Computed values

monoclinic Sc2Ti2N3 (#12)
functional: r2SCAN
plasma energy: 2.7 eV
root mean square Fermi speed: 0.28 ×10⁶ m/s
coupling weighted logarithmic mean phonon energy: 40 meV
coupling weighted root mean square phonon energy: 46 meV
lambda times mean square phonon energy: 710 meV²
phonon energy below which half of lambda lies: 39 meV

cubic HfGe (#225)
functional: r2SCAN
plasma energy: 3.3 eV
root mean square Fermi speed: 0.62 ×10⁶ m/s
states of both spins at Fermi level: 0.22 per eV per atom
electron phonon coupling lambda: 0.22
transport electron phonon coupling: 0.23
phonon energy below which half of the transport coupling lies: 13 meV

NiAs-type NiPo
functional: r2SCAN
plasma energy (a): 6.1 eV
plasma energy (c): 6.7 eV

LaNi4B (P6/mmm)
functional: r2SCAN
plasma energy: 3.4 eV
root mean square Fermi speed: 0.37 ×10⁶ m/s
coupling weighted logarithmic mean phonon energy: 18 meV
coupling weighted root mean square phonon energy: 26 meV
lambda times mean square phonon energy: 180 meV²
phonon energy below which half of lambda lies: 17 meV